Calculated properties

| Crystal | Case | Method | Remark | Result |
|---|---|---|---|---|
| non-polar Pbcn phase of HfO2 with 6.25% of the cations replaced by La and 6.25% by Nb | in-plane lattice fixed to the polar phase's (001) plane at -2% biaxial strain, most stable orientation of this phase, one Hf28La2Nb2O64 special quasirandom structure | r2SCAN+rVV10 | - | ECN(La) 6.7; average bond distance of La to its bonded neighbors 2.394 angstrom; ECN(Hf) 5.8; average bond distance of Hf to its bonded neighbors 2.081 angstrom; ECN(Nb) 5.6; average bond distance of Nb to its bonded neighbors 1.998 angstrom |
| polar orthorhombic (Pca21) HfO2 with La on 6.25% of the cation sites and compensating vacancies on 1.56% of the O sites | clamped to the polar phase's (001) plane at -3% biaxial strain, in its own lowest orientation, one quasi-random Hf30La2O63 cell | r2SCAN+rVV10 | - | ECN(La) 6.4; average bond distance of La to its bonded neighbors 2.379 angstrom; ECN(Hf) 6.6; average bond distance of Hf to its bonded neighbors 2.121 angstrom; ECN(O) 3.3; average bond distance of O to its bonded neighbors 2.125 angstrom |
| perovskite BaTiO3 with 4 La for Ba and 4 Sc for Ti in 8 formula units | one quasi-random cell, stress-free, space group Cc | r2SCAN+rVV10 | not checked against measurements | effective co-ordination number of lanthanum 8.9; max. La displacement from ideal site 0.19 angstrom; average length of the bonds to titanium 1.952 angstrom; shortest Ti–ligand distance 1.874 angstrom; effective co-ordination number of titanium 5.5; max. Ti displacement from ideal site 0.15 angstrom |
| antipolar orthorhombic (Pbca) ZrO2 with La on 12.5% of the cation sites and compensating vacancies on 3.12% of the O sites | clamped to the polar phase's (001) plane at -2% biaxial strain, in its own lowest orientation, one quasi-random Zr28La4O62 cell | r2SCAN+rVV10 | - | ECN(La) 7.0; average bond distance of La to its bonded neighbors 2.415 angstrom; ECN(Zr) 6.5; average bond distance of Zr to its bonded neighbors 2.136 angstrom; ECN(O) 3.2; average bond distance of O to its bonded neighbors 2.148 angstrom |